Calculated properties

1. Mg<sub>4</sub>As<sub>2</sub>Te (#119): HSE06+D3 volume 25.2 Å³/atom
2. YHfGe (#129): r2SCAN (remark: the magnetic order is undecided) net magnetic moment 0.01 μB/atom
3. Ag3BiF6 (P21/c): r²SCAN+rVV10 density 7.00 g/cm³, energy above competing phases 74 meV/atom, cohesive energy 3.44 eV/atom
4. CsY<sub>3</sub>Sc<sub>2</sub>Zr<sub>3</sub>N<sub>9</sub> (#156): r²SCAN+rVV10 net magnetic moment 0.00 μB/atom
5. Cu<sub>2</sub>Th<sub>3</sub>S<sub>7</sub> (#1): r2SCAN bulk modulus 84 GPa
6. KAlTi2N4 (R-3m): r²SCAN+rVV10 volume 10.8 Å³/atom
7. ZnNiB<sub>2</sub>O<sub>5</sub> (#2): HSE06 computed band gap 5.50 eV
8. Ac<sub>2</sub>FeAlO<sub>6</sub> (#225): HSE06 formation energy -3.05 eV/atom
9. LuRhO3 (R3c): r2SCAN net magnetic moment 0.00 μB/atom
10. CdS<sub>2</sub>(010) surface (#61): r²SCAN+rVV10 surface energy 0.48 J/m2
11. B<sub>2</sub>AsP (#156): HSE06 computed least direct gap 3.30 eV, computed band gap with spin-orbit coupling 1.61 eV
12. Lu<sub>4</sub>TaC<sub>4</sub>(11-2) surface (#12): r2SCAN surface energy 1.20 J/m2
13. Ti<sub>47</sub>VGe<sub>47</sub>Si (#6): r2SCAN (remark: the magnetic order is undecided) net magnetic moment 0.00 μB/atom
14. CuV<sub>3</sub>N<sub>2</sub> (#187): r2SCAN shear modulus 76 GPa, Young's modulus 203 GPa
15. zirconium mononitride (#194): PBEsol formation energy -1.94 eV/atom; vs expt.: ZrN (Fm-3m): formation enthalpy -87 kcal/mol (298 K)
16. Ca3Ga2Te2O12 (P1): r2SCAN density 5.31 g/cm³, energy above competing phases 68 meV/atom, cohesive energy 4.77 eV/atom
17. LiAg<sub>2</sub>SbS<sub>4</sub> (#82): DD-RSH-CAM with spin-orbit coupling computed band gap 2.36 eV
18. CuSe<sub>2</sub>O<sub>7</sub> (#15): r²SCAN+U+rVV10 density 4.01 g/cm³, energy above competing phases 47 meV/atom
19. Sb(SeO<sub>3</sub>)F<sub>3</sub>(0001) surface (#166): r²SCAN+rVV10 ionization energy 9.11 eV
20. KMo<sub>14</sub>Sb<sub>4</sub> (#123): r2SCAN density 8.21 g/cm³, energy above competing phases 40 meV/atom, cohesive energy 4.75 eV/atom, states at Fermi level 0.78 per eV per atom
21. Ag<sub>2</sub>GeS<sub>3</sub> (#14): r²SCAN+rVV10 density 4.74 g/cm³, energy above competing phases 19 meV/atom, cohesive energy 3.55 eV/atom; vs expt.: Ag2GeS3 (orthorhombic, Cmc21): density 4.82 g/cm³ (experimental)
22. WMoC(11-2) surface (#14): r2SCAN work function 4.08 eV
23. Cs<sub>2</sub>AgCrTe<sub>4</sub> (#70): r²SCAN+rVV10 net magnetic moment 0.00 μB/atom
24. KBaScMoO<sub>6</sub>(210) surface (#216): r2SCAN surface energy 1.15 J/m2
25. Hf<sub>5</sub>Sb<sub>4</sub>(10-11) surface (#193): r2SCAN work function 3.93 eV
26. La4IrIn12 (Im-3m): r2SCAN volume 25.8 Å³/atom
27. GaTeI (#58): r2SCAN formation energy -0.51 eV/atom
28. Sc6HfZr2N6 (P-31m): r²SCAN+rVV10 net magnetic moment 0.00 μB/atom
29. CsTl3F4 (P4/nmm): DD-RSH-CAM with spin-orbit coupling computed band gap 4.98 eV
30. NaMo<sub>3</sub>O<sub>2</sub>N<sub>2</sub> (#11): PBEsol formation energy -1.20 eV/atom
31. Ca<sub>2</sub>Ge<sub>3</sub>O<sub>8</sub>(22-1) surface (#12): r2SCAN surface energy 0.92 J/m2
32. PtGe<sub>3</sub>O<sub>8</sub> (#15): r2SCAN computed band gap 2.34 eV